formula	symmetry	case	theory	density [g/cm³]	cohesive energy [eV/atom]
CaGeF6	R-3, no. 148	NSP calculation	DFT-r2SCAN	3.28	4.71